Formula, System, Theory, Remark, Result
otherwise clean GaSb(110) surface, "reaction H* + H* → H2(g) (recombinative desorption) at two bonded surface atoms (Ga-H and Sb-H), surface cell area 1.58 nm²", HSE06-D3(BJ)//r2SCAN+rVV10, not checked against measurements, "reaction energy (to the separated products) 0.04 eV; reaction energy (to the adsorbed products, before desorption) -0.07 eV; desorption energy of the gaseous product 0.11 eV"
O atom transfer from adsorbed cyclo[C(CH2CH3)(O)CHCHCHCH] to the Ir(100) surface to leave adsorbed EtCp, -, r2SCAN+rVV10//rev-vdW-DF2, not checked against measurements, reaction energy (each species adsorbed separately) -0.68 eV
hydrogen-terminated germanium (110) with one Ge-H bond per top-layer atom, "etch step (*Ge)(*GeH)GeBr2 → the surface without it + GeBr2(g) (GeBr2 leaving; once the site has reacted with 1 HBr), 1.36 nm² supercell", rev-vdW-DF2//r2SCAN+rVV10, r2SCAN+rVV10 missed its lab check on desorption, reaction energy (to the separated products) 0.33 eV; desorption energy of the gaseous product 0.63 eV
H-covered Ge(001)-2×1, "reaction GeH3SiH3(g) + H* → GeH3* + SiH4(g) (exchange with a surface group; the two bonds swap partners) at a surface Sn atom next to Ge, 2.56 nm² cell", r2SCAN+rVV10, not checked against measurements; the path's product lies well above the lowest, "reaction energy (from the separated reactants to the separated products) 0.57 eV; reaction energy (from the separated reactants to the adsorbed products, before desorption) 0.42 eV; desorption energy of the gaseous product 0.15 eV"
otherwise clean GaN(10-10) surface, "reaction H2O(g) + C2H5* → OH* + C2H6(g) (exchange with a surface group; the molecule's H atom bonds to the surface group's C atom, and the rest of the molecule stays on the surface) at a surface Ga atom, H on an adjacent N, 1.32 nm² surface cell", RPBE//r2SCAN+rVV10, not checked against measurements, reaction energy (from the separated reactants to the separated products) -0.96 eV
HCOOH* → CHOH* + O* on Ru(10-15) with 2.4 Me-amd per nm², "1.69 nm² cell, Me-amd: N,N'-dimethylacetamidinate", optB88-vdW//rev-vdW-DF2, not checked against measurements, reaction energy (each species adsorbed separately) -0.63 eV
*Hf(NH3)Br2 → *Hf(NH3)Br + *Br on the Hf/N-terminated HfN(100) facet, -, optB88-vdW//rev-vdW-DF2, this method puts whole depositions too far uphill, reaction energy (each species adsorbed separately) 0.66 eV
amorphous Sc2O3, "reaction Sc-O + HF → Sc-F + H-O of one molecule with one Sc-O bond, at one 2.18 Å bond picked for a low transition state, with the attacked Sc bonded to 7 O, and the leaving O to 4 Sc at angles of 98°, 104° and 143° to the bond", r2SCAN on r2SCAN+rVV10 geometries, the same calculation in r2SCAN+rVV10 missed its lab check on reaction energies; a learned potential made the glass; other bonds change too; the search is unsure in glasses with a metal; the molecule falls apart with no barrier; the attacked bond doesn't fully break, "reaction energy (from the free gas and the empty glass, negative if favourable) -1.10 eV"
reaction Ti(N(CH3)2)2Cl2* → Ti(N(CH3)2)Cl2* + N(CH3)2* on Si/Ti-terminated C54-TiSi2(131) (axes a < b < c), -, rev-vdW-DF2, this method puts whole depositions too far uphill, reaction energy (each species adsorbed separately) -0.84 eV
the reaction SiH3CH3* → CH3* + SiH3* on Si-terminated tetragonal MoSi2(112) precovered with 12.1 O per nm², 1.24 nm² cell, rev-vdW-DF2, "not checked against measurements; the surface itself rearranges; the layer rearranges into a higher form than its reference, and a lower one may exist; the layer has a lower arrangement that the search missed; may include a further rebuilding of the surface", reaction energy (each species adsorbed separately) -0.58 eV
"OH_ads → H_ads + O_ads on Ti5Si3(0001), Si/Ti-terminated", -, optB88-vdW//rev-vdW-DF2, not checked against measurements; the program warned about an electronic state; an adsorbed atom has sunk below the surface, reaction energy (each species adsorbed separately) -2.53 eV
the reaction SiH2Cl2* → SiHCl2* + H* on Ni-terminated δ-Ni2Si(100) (axes b < a < c) precovered with 2.9 CH2CHCH2 per nm², 1.05 nm² cell, rev-vdW-DF2, "not checked against measurements; the layer rearranges into a higher form than its reference, and a lower one may exist", reaction energy (each species adsorbed separately) -0.09 eV
"Al(CH3)3* → Al(CH3)2* + CH3* on the (110) face of CoAl, Al/Co-terminated, with 6.6 CO nm⁻² preadsorbed", 0.91 nm² surface supercell, r2SCAN+rVV10//rev-vdW-DF2, this method puts whole depositions too far uphill; an adsorbed state may be short-lived; the slab's lower magnetic state isn't used, reaction energy (each species adsorbed separately) -1.23 eV
reaction Si3H8* → SiH3SiH2* + SiH3* on Ru/Si-terminated CsCl-type RuSi(110) precovered with 3.1 PF3 per nm², 0.97 nm² surface supercell, RPBE//rev-vdW-DF2, not checked against measurements; an adsorbate has partly split; it may split as it lands, reaction energy (each species adsorbed separately) -1.06 eV
"H-transfer step from adsorbed CHC(O)CHC(O)O to the Pt(111) surface, CHC(O)CHC(O)O* → CC(O)CHC(O)O* + H*", -, rev-vdW-DF2, not checked against measurements, reaction energy (each species adsorbed separately) 0.06 eV
"SiH4* → SiH3* + H* (MnP-type RhSi(011), b < a < c, Si-terminated, precovered with 15.2 Si nm⁻²)", 1.58 nm² surface supercell, RPBE//rev-vdW-DF2, not checked against measurements, reaction energy (each species adsorbed separately) -1.06 eV
reaction AlH2(hfac)* → AlH(hfac)* + H* on Al/Cu-terminated θ-CuAl2(101), hfac: hexafluoroacetylacetonate, optB88-vdW//rev-vdW-DF2, this method puts whole depositions too far uphill, reaction energy (each species adsorbed separately) -0.33 eV
decomposition of OH* to H* and O* on Si-terminated HfSi(210) (b < c < a), -, rev-vdW-DF2, not checked against measurements, reaction energy (each species adsorbed separately) -0.73 eV
the reaction NH* + O* → OH* + N* on Al-terminated NiAl(100), -, optB88-vdW//rev-vdW-DF2, not checked against measurements, reaction energy (each species adsorbed separately) 0.31 eV
amorphous Ta2O5 with 4.7 OH per nm², "reaction O-H* + O-TiCl3* → (O)2TiCl2* + HCl (later ligand exchange; following O-H* + TiCl4 → O-TiCl3* + HCl; the grafted Ti is bonded to two O and one OH of the surface), 1.27 nm² cell", HSE06-D3(BJ)//r2SCAN+rVV10, not checked against measurements; may be largely strain; one patch of a glass that a learned potential made, "reaction energy (to the separated products) 0.63 eV; reaction energy (to the adsorbed products, before desorption) 0.33 eV; desorption energy of the gaseous product 0.30 eV"
amorphous ZnSnO3, "reaction Zn-O + HCl → Zn-Cl + H-O of one molecule with one Zn-O bond, at one 2 Å bond picked for a low transition state and for a low product, with the attacked Zn bonded to 4 O, and the leaving O to 1 Zn and 2 Sn at angles of 102° and 117° to the bond", r2SCAN on r2SCAN+rVV10 geometries, the same calculation in r2SCAN+rVV10 missed its lab check on reaction energies; a learned potential made the glass; other bonds change too; the search is unsure in glasses with a metal; the molecule falls apart with no barrier; includes a lasting rearrangement of the glass, "reaction energy (from the free gas and the empty glass, negative if favourable) -0.23 eV"
otherwise clean InN(10-10) surface, "reaction CH3* → CH2* + H* (decomposition of an adsorbed fragment; the group's H moves to a surface N atom that is three or more bonds from its site, and its C atom bonds to a surface In atom that is two bonds from its site) at two bonded surface atoms (In-CH3 and N-H), surface cell area 1.61 nm²", RPBE//r2SCAN+rVV10, not checked against measurements, "reaction energy 0.25 eV; reaction energy (to the product, at the best site found) -0.74 eV"
hydroxylated monoclinic HfO2(-111) with 2.3 terminal and 2.3 bridging OH/nm², "reaction O-H* + O-Ti(OiPr)3* → (O)2Ti(OiPr)2* + iPrOH (later ligand exchange; following O-H* + Ti(OiPr)4 → O-Ti(OiPr)3* + iPrOH; the grafted Ti is bonded to two O of the surface), surface cell area 1.31 nm²", RPBE//r2SCAN+rVV10, not checked against measurements, "reaction energy (to the separated products) 1.75 eV; reaction energy (to the separated products, at the best site found) 1.19 eV; reaction energy (to the adsorbed products, before desorption) 1.77 eV; desorption energy of the gaseous product -0.02 eV"
"fully H-terminated diamond(111) (1 ML, one H per top-layer C)", "etch step (*C)3CH + NF2(g) → (*C)3C• + NHF2(g) (NF2• taking H), 0.88 nm² supercell", HSE06-D3(BJ)//r2SCAN+rVV10 with a CCSD(T) cluster correction, not checked against measurements, "reaction energy (from the separated reactants to the separated products) 1.17 eV; reaction energy (from the separated reactants to the adsorbed products, before desorption) 0.83 eV; desorption energy of the gaseous product 0.33 eV"
"AlN(10-10) terminated by Al–NH2 and N–H groups (one per surface Al and N, respectively)", "reaction N-H* + ZrCl4 → N-ZrCl3* + HCl (first ligand exchange), 0.93 nm² surface cell", rev-vdW-DF2//r2SCAN+rVV10, not checked against measurements; other bonds change too, "reaction energy (from the separated reactants to the separated products) -0.39 eV; reaction energy (from the separated reactants to the adsorbed products, before desorption) -1.97 eV; desorption energy of the gaseous product 1.58 eV"
the reaction HMe-amd* → Me-amd* + H* on Ni/Si-terminated NiSi(010) (axes b < a < c), "HMe-amd: N,N'-dimethylacetamidine, Me-amd: N,N'-dimethylacetamidinate", r2SCAN+rVV10//rev-vdW-DF2, not checked against measurements, reaction energy (each species adsorbed separately) -0.59 eV
cyclo[C(O)CCH2CHCHCHCHCH]* → cyclo[C(O)CCH2CHCHCCHCH]* + H* on Rh(100), -, rev-vdW-DF2, not checked against measurements, reaction energy (each species adsorbed separately) -0.18 eV
amorphous Si3N4 with 4.3 NH2 and 4.3 NH per nm², "etch step (*N)2SiF2 + HF(g) + HF(g) → (*N)SiF3 + *NH + HF(g) (HF breaking the Si-N back bond, with a second HF as the proton's relay; once the site has reacted with 1 HF), at the Si that starts bonded to F at 1.59, F at 1.61, N at 1.73 and N at 1.75 Å, whose 1.73 Å bond breaks, 1.16 nm² cell", RPBE//r2SCAN+rVV10, "not checked against measurements; its edge-sharing tetrahedra may be unusually reactive; one patch of a glass that a learned potential made; one site of one small amorphous model; the surface is metastable, as it has a lower form", "reaction energy (from the separated reactants to the separated products) 0.42 eV; reaction energy (from the separated reactants to the adsorbed products, before desorption) -0.04 eV"
the reaction TaCp(CO)3* → Ta(CO)3* + (Cp)* on N-terminated ε-TaN(10-11), -, optB88-vdW//rev-vdW-DF2, this method puts whole depositions too far uphill, reaction energy (each species adsorbed separately) -0.21 eV
"decomposition Al(CH3)I2* → AlI2* + CH3* on CuAl(001) in its η2 phase (Al/Cu-terminated, axes b < c < a)", -, r2SCAN+rVV10//rev-vdW-DF2, this method puts whole depositions too far uphill, reaction energy (each species adsorbed separately) 0.24 eV
reaction SiH4* → SiH3* + H* on Si-terminated PtSi(011) (axes b < a < c) precovered with 3.8 CH3 per nm², 1.58 nm² surface supercell, RPBE//rev-vdW-DF2, not checked against measurements, reaction energy (each species adsorbed separately) -1.18 eV
otherwise H-covered 4H-SiC(0001), "reaction GeH4(g) → GeH3* + H* (dissociative adsorption) at two neighbouring top atoms (bare Si and bare Si), 0.98 nm² cell", ωB97M-V//r2SCAN+rVV10, not checked against measurements; its electronic state is in doubt, "reaction energy (from the separated reactants to the product, at the best site found) -3.66 eV"